{"formula": "B1 yttrium mononitride", "case": "Zr-for-Y substitution, growth conditions giving the lowest defect formation energy", "xc": "r²SCAN with HSE06 band edges", "remark": "further charges may be stable; Its formation energy is below zero at every Fermi level, so either the crystal takes up this defect in bulk, or a competing phase that would limit it isn't listed", "E_form at the VBM (q = +1) [eV]": -1.44, "E_form at the VBM (q = 0) [eV]": -0.34}